Formula; System; Method; Remark; Result
zinc-blende Ge0.5Si0.5; iron substituting for silicon, ordered model, charge -2, 4 unpaired electrons, no free-carrier scattering, 1e20 defects/cm³; HSE06 (partly with r2SCAN force constants) + T-matrix and Boltzmann transport; "the same calculation in r2SCAN missed its lab check on dopants that give free carriers; leaves out scattering by the defect's spin or reorientation; the real, disordered material conducts heat much less well"; "mean phonon scattering rate at 0.5 THz due solely to defect-induced IFC changes 0.039 ns⁻¹; mean phonon scattering rate at 1 THz due solely to defect-induced IFC changes 0.70 ns⁻¹; mean phonon scattering rate at 1.5 THz due solely to defect-induced IFC changes 4.8 ns⁻¹; mean phonon scattering rate at 2 THz due solely to defect-induced IFC changes 45 ns⁻¹; mean phonon scattering rate at 3 THz due solely to defect-induced IFC changes 120 ns⁻¹; mean phonon scattering rate at 4 THz due solely to defect-induced IFC changes 71 ns⁻¹"
amorphous Si3N4 with 4.3 NH2/nm² and 4.3 NH/nm²; "band of the rock of CH3 bonded to Si (the highest in wavenumber of 4 such; 3 modes per cell) at the reacting site after the step N-H* + SiMe3(NMe2) → N-SiMe3* + HNMe2, 1.2 nm² cell"; PBEsol; "not checked against measurements; one small patch, and a learned potential made the glass; the product may have lower forms"; infrared intensity I⊥ (per cell, field perpendicular to the surface plane) 94 km/mol
indium gallium oxide (amorphous, 2 In per 1 Ga); "In atom (neighbours O at 2.12, 2.18, 2.19, 2.24 and 2.37 Å; H at 1.79 Å; nearest metal In at 3.20 Å; 1.79 Å from the defect) at an O vacancy holding one H (charge -1; as H on metal; the missing O was bonded to 2 In and 1 Ga; nearest metals Ga at 1.6 Å, In at 1.9 Å, In at 2.4 Å, In at 3.1 Å and Ga at 3.1 Å)"; r2SCAN; "not checked against measurements; a learned potential made the glass; metals trap two of the electrons, and in HSE06 such forms are almost never as stable as charge +1; without the cell's charged background, about 0.2 eV higher per unit of positive charge; with the core hole its sign may differ"; "ΔEB(In 1s, initial state) with respect to the pristine-film In average 0.14 eV; initial-state In 1s core-level binding energy shift relative to the same atom in the defect-free structure 0.22 eV"
amorphous oxide with a metal composition of In:Ga:Zn = 1:2:1; "17 non-hydroxyl O atoms (those within 4 Å of the defect) at an O vacancy holding two H (charge +2; as one H on metal and a hydroxyl; the missing O was bonded to 2 Ga and 1 Zn; nearest metals Ga at 1.7 Å, Zn at 2.1 Å, Ga at 2.9 Å, Ga at 3.1 Å and Zn at 3.3 Å)"; r2SCAN; "not checked against measurements; a learned potential made the glass; includes a lasting rearrangement of the glass; without the cell's charged background, about 0.2 eV higher per unit of positive charge"; average initial-state O 1s core-level binding energy shift relative to the same atoms in the defect-free structure 0.22 eV
gaseous Ru(SiCl3)Cl3; -; ωB97M-V//ωB97X-D3(BJ); -; multiplicity of the electronic ground state 1
p(2×2) asymmetric-dimer phase of bare Ge(100); "band of the C-H stretch of CH3 bonded to N (the 2nd highest in wavenumber of 3 such; 2 modes per cell) at the reacting site after the step Hf(NMe2)4 → Hf(NMe2)3* + NMe2*, 1.3 nm² cell"; rev-vdW-DF2; "not checked against measurements; the product may have lower forms"; infrared intensity I⊥ (per cell, field perpendicular to the surface plane) 2.9 km/mol
O3 on the P-dimer-terminated InP(100)-(2×2) surface with one H on each dimer; coverage 0.72 per nm², intact; r2SCAN+rVV10; "at best metastable, as a reacted form is lower in r2SCAN+rVV10; a bond of the surface opens"; "net Bader charge of the adsorbate -1.56 e; ΔE_vac on adsorption 0.11 eV"
Ge_N-doped cubic BN (F-43m) at 3.12% N-site occupancy (2.7×10^21 cm^-3); periodic array of neutral dopants, at the undoped r2SCAN lattice, site symmetry 3m, no spin-orbit coupling; r2SCAN; "not checked against measurements; another form is close in energy, and other methods may prefer it"; "computed mean energy of the second-lowest minority-spin Ge p level in the gap (above the valence band edge) 2.99 eV; computed bottom of the second-lowest minority-spin Ge p level in the gap (above the valence band edge) 2.70 eV; computed top of the second-lowest minority-spin Ge p level in the gap (above the valence band edge) 3.22 eV; filling of the second-lowest minority-spin Ge p level in the gap 0.0 %; share on Ge of the second-lowest minority-spin Ge p level in the gap 36 %"
pristine Al(111); Si atom (bonded to 3 Cl and Si) of intact adsorbed Si2Cl6, coverage 0.91 per nm²; PBEsol ΔSCF on r2SCAN+rVV10 geometries; "its lab check passed, but had no case like this; partly dissociated, with a bond stretched by over 18%; at best metastable, as a reacted form is lower"; BE(Si 2p3/2) relative to the Fermi edge with single-line experimental calibration 102.26 eV
gas-phase dissociative electron attachment e⁻ + Co(CO)(NO)(CNMe) → Co(CO)(NO)⁻ + CNMe; CNMe: methyl isocyanide; CCSD(T)//ωB97X-D3(BJ); "not checked against measurements; some of this molecule's thresholds have a large triples correction"; 0 K thermochemical limit for the reaction 0.33 eV
amorphous Ga2O3; "H atom (neighbours Ga at 1.68 Å (which has 3 O), Ga at 1.71 Å (3 O); nearest O at 2.48 and 2.65 Å) at an O vacancy holding one H (charge +1; as H on metal; the missing O was bonded to 3 Ga; nearest metals Ga at 1.9 Å, Ga at 1.9 Å, Ga at 2.2 Å, Ga at 3.2 Å and Ga at 3.4 Å)"; LAK on r2SCAN geometries; "such values missed their lab check, which had only other elements; a learned potential made the glass"; "²H quadrupole coupling constant C_Q 0.078 MHz; quadrupole asymmetry parameter η 0.39"
near-interface V_O at Si(001)/SiO2, interface model 3; 0.1 Å into the amorphous SiO2 from interface 1, total charge 0, reaction: Si-Si + H2O → Si-OH + H-Si; r2SCAN+rVV10; "one path at one site in one model; not checked against measurements"; "ΔE‡ (forward) 1.74 eV; activation energy of the reverse reaction 2.39 eV; reaction energy -0.64 eV"